Computed values

compound & symmetry & system & functional & result \\
\hline
Fe$_4$Ga$_5$Ni & P4/mmm, no. 123 & - & LDA (VWN) & average DOS within approximately ±0.2 eV of the Fermi level 0.971 states/eV per atom; spin polarisation near the Fermi level -56.95 %; largest atomic spin magnetic moment 0.775 μ_B \\
beta-MnNi & - & - & LDA & average DOS within approximately ±0.2 eV of the Fermi level 0.975 states/eV per atom; average electron speed at the Fermi level 2.984 10⁵ m/s; spin polarisation near the Fermi level -40.38 %; largest atomic spin magnetic moment 3.273 μ_B; MAE (positive for easy axis) 0.000 meV/atom; K$_{MCA}$ (> 0 for an easy axis) 0.000 MJ/m³ \\
NW$_2$ & P$\bar{3}$1m, no. 162 & - & LDA+SOC & average DOS within approximately ±0.2 eV of the Fermi level 0.567 states/eV per atom \\
Pt4Ag3 & R3 & - & PBEsol & average DOS within approximately ±0.2 eV of the Fermi level 0.726 states/eV per atom \\
ZrTaPd8 & Cmmm & - & r²SCAN-L & average DOS within approximately ±0.2 eV of the Fermi level 1.026 states/eV per atom \\
Ru2Al3 & I4/mmm & - & SCAN+rVV10 & average DOS within approximately ±0.2 eV of the Fermi level 0.236 states/eV per atom \\
GaNi$_5$P & P4/mmm, no. 123 & - & v2-sregTM & average DOS within approximately ±0.2 eV of the Fermi level 0.180 states/eV per atom \\
Cr2 Gd1 Ge2 & I4/mmm & on the lattice of NpCr2Ge2 & PBEsol+U & average DOS within approximately ±0.2 eV of the Fermi level 0.488 states/eV per atom; spin polarisation near the Fermi level -11.51 %; largest atomic spin magnetic moment 6.915 μ_B \\
NpSbTe & P4/nmm, no. 129 & - & LDA & average DOS within approximately ±0.2 eV of the Fermi level 2.829 states/eV per atom; spin polarisation near the Fermi level 92.19 %; largest atomic spin magnetic moment 3.551 μ_B \\
Nb$_2$PdS$_6$ & C2/m, no. 12 & +2% [010] uniaxial strain & r²SCAN+D3(BJ) & average DOS within approximately ±0.2 eV of the Fermi level 0.103 states/eV per atom; strain energy per atom 4.031 meV/atom; uniaxial stress (tension positive) 3.501 GPa \\
IrMnZr & Imma, no. 74 & (001)-plane biaxial strain: -0.75% & r2SCAN & average DOS within approximately ±0.2 eV of the Fermi level 0.816 states/eV per atom; largest atomic spin magnetic moment 2.988 μ_B \\
SrPtGa2Si & I4mm & at 10 GPa & r2SCAN & average DOS within approximately ±0.2 eV of the Fermi level 0.352 states/eV per atom \\